Simulation summary

Cl-terminated Si₀.₅Ge₀.₅(100)-(2×1) with one Cl per dimer atom, etch step (*Ge)2SiCl2 + HCl(g) → (*Ge)SiCl3 + *GeH (HCl breaking the Si-Ge back bond; once the site has reacted with 1 HCl), Si site, starting coordination 2 Cl (2.05, 2.07 Å) + 2 Ge (2.40, 2.41 Å), rupture of the 2.41 Å bond, lateral cell area 1.22 nm² by r²SCAN+rVV10 (remark: includes the strain of a crowded layer; one random arrangement of the alloy; other bonds change too) → Si–Cl distance of the newly created bond at the product geometry 2.04 Å, Ge–H distance of the newly created bond at the product geometry 1.74 Å
Si(111), with one H on each top Si atom, etch step (*Si)SiHCl2 → *SiCl + SiHCl(g) (SiHCl leaving), 1.15 nm² cell by r²SCAN+rVV10 → Si–Cl distance of the newly created bond at the product geometry 2.09 Å
α-cristobalite SiO₂(101) with 4.9 Q3 silanols per nm², etch step (*O)2SiF2 + HCl(g) → (*O)SiClF2 + *OH (HCl breaking the Si-O back bond; once the site has reacted with 1 HF), 1.63 nm² supercell by r²SCAN+rVV10 → equilibrium length of the newly formed Si-Cl bond in the optimized product structure 2.01 Å, equilibrium length of the newly formed O-H bond in the optimized product structure 0.96 Å
a-Si₂N₂O slab carrying 1.7 NH₂, 3.4 OH and 3.4 NH per nm² of surface, etch step (*NH)2(*O)SiF + HCl(g) → (*NH)(*O)SiClF + *NH2 (HCl breaking the Si-N back bond), Si center with initial d(Si–F) = 1.59 Å, d(Si–O) = 1.64 Å and d(Si–N) = 1.69, 1.71 Å, breaking the 1.71 Å bond, cell area 1.18 nm² by r²SCAN+rVV10 (remark: its edge-sharing tetrahedra may be unusually reactive; one patch of a glass that a learned potential made; one site of one small amorphous model; the surface is metastable, as it has a lower form) → Si–Cl distance of the newly created bond at the product geometry 2.05 Å, N–H distance of the newly created bond at the product geometry 1.01 Å